At the PET-OMat-S+D3(BJ) (machine-learned potential) level, Bi3SbS2Se2Te2 in Pm shows a Hill shear modulus of 17.61 GPa, an isotropic Young's modulus in the Voigt–Reuss–Hill (VRH) scheme of 44.98 GPa, a highest Gamma-point phonon wavenumber of the calculated cell of 229.4 1/cm, a mixing enthalpy with respect to Pm Sb2SSeTe and Pm Bi2SSeTe of 1.086 meV per atom and a ν_VRH of 0.277.

According to PET-MAD-S 1.6 (machine-learned potential), Sc2In2S in R-3m has a Hill shear modulus of 24.69 GPa, an isotropic Young's modulus in the Voigt–Reuss–Hill (VRH) scheme of 65.69 GPa, an elastic modulus C11 of 105.3 GPa, an elastic modulus C12 of 23.77 GPa, an elastic modulus C13 of 46.39 GPa and an elastic modulus C33 of 158.4 GPa.

According to PET-OMat-S (machine-learned potential), Y3NiLiCuAl3 in P-62c has a Hill shear modulus of 30.44 GPa, an isotropic Young's modulus in the Voigt–Reuss–Hill (VRH) scheme of 79.56 GPa, a highest Gamma-point phonon wavenumber of the calculated cell of 400.9 1/cm, a mixing enthalpy with respect to P-62m Y3NiCu2Al3 and P-62m Y3NiLi2Al3 of 3.395 meV per atom, a ν_VRH of 0.307 and a polycrystalline P-wave velocity of 4.908 km s⁻¹.

At the PET-OMAD-S (machine-learned potential) level, ScTi2NbC4 in Imma shows a Hill shear modulus of 158.0 GPa, an isotropic Young's modulus in the Voigt–Reuss–Hill (VRH) scheme of 386.7 GPa, a highest Gamma-point phonon wavenumber of the calculated cell of 736.6 1/cm, a ν_VRH of 0.224, a polycrystalline P-wave velocity of 9.016 km s⁻¹ and a shear sound speed (polycrystalline) of 5.377 km s⁻¹.